{"compound": "bare Mo(110) versus AlN(0001), with NH2 on three in four of the top Al atoms and NH3 on the rest", "system": "initial uptake of MoO2Cl2 after the inhibitor pyridine (100 Pa; a full layer wherever it stays), precursor at 10 Pa", "method": "transition-state theory on r²SCAN+rVV10 (no better than guessing on published processes)", "remark": "this method missed its lab check on sticking probabilities; first steps on ideal surfaces, not a film's selectivity; the limits are for a further step that takes 1 s or no time; this approach missed its lab check on selectivity; uptake on AlN is rough; uptake on Mo(110) is rough", "lower limit of log10 r_uptake(Mo(110)) − log10 r_uptake(AlN) at 250 °C": 2.1, "lower limit of log10 r_uptake(Mo(110)) − log10 r_uptake(AlN) at 400 °C": 2.9, "lower limit of log10 r_uptake(Mo(110)) − log10 r_uptake(AlN) at 550 °C": 3.1, "upper bound on log10 of the uptake-rate ratio, Mo(110) to AlN, at 250 °C": 5.4, "upper bound on log10 of the uptake-rate ratio, Mo(110) to AlN, at 400 °C": 5.4, "upper bound on log10 of the uptake-rate ratio, Mo(110) to AlN, at 550 °C": 5.1}